Calculated properties

crystal	symmetry	system	theory	E_vac − E_F [eV]
MgYAl	P63/mmc	(10-10) surface, 17.4 Å film	HSEsol	3.64